Computed values

| compound | symmetry | system | functional | remark | result | experimental value |
|---|---|---|---|---|---|---|
| Pb2In2Se5 | No. 164 | - | DFT (LDA) | without LO-TO splitting | top optical phonon 189 cm-1 | - |
| Ge3Si3N8 | Cc | +1.2% biaxial strain in the (001) plane | DFT (PBE) | - | volume 12 Å³/atom | - |
| antifluorite Li2Te | No. 225 | uniaxial strain ∥ [001]: -4.5%, transverse dimensions constant | DFT (PBEsol) | - | static permittivity 8 | - |
| rock-salt ScN | No. 225 | - | LAK | - | calculated band gap 0.6 eV | band gap = 0.9 eV |